Simulation summary

We ran PBE+D3(BJ) on As substituting for Te in trigonal Te [P3121] (1 in 27) (remark: doubtful) and found that its substitutional energy is 0.1 eV. When neutral O in an interstitial position (Oᵢ) in AlB2-type HfB₂ (24-atom host supercell, B-rich regime) is calculated with PBE, the formation enthalpy is 2.4 eV. When ScHfCN [R3m] is calculated with PBEsol (remark: doubtful: the average over energy may be far from the value at the Fermi level itself, and can even change the other way), the DOS within ~0.4 eV of E_F is 0.118 states/eV per atom. We ran HSE03 on GaAlNP(11-20) surface [P3m1] (film thickness 5.2 Å) and found that its calculated minimum direct band gap is 2.051 eV. When Ga incorporated on the Si sublattice (Ga_Si) in La₂Si₃O₉ [P6₃/m] (1 of 6 replaced) is calculated with LDA, the calculated widest band gap in the vicinity of the Fermi level is 4.426 eV and the calculated ε(lowest unoccupied) − ε(highest occupied) is 0.000 eV. We ran PBE on TiRuO₄(010) surface [Cmmm] (film thickness 10.0 Å) and found that its work function Φ is 5.7 eV. We ran PBE+D3(BJ) on Fe substituting for W (site 1 of 4) in W4S7Se [P3m1] (1 in 16) and found that its substitutional energy is 2.7 eV. When the (110) surface of TiCo2Hg [Fm-3m] (4.3 Å film) is calculated with RPBE (remark: doubtful: it includes the strain energy of another functional's geometry), the surface energy is 1.7 J/m2.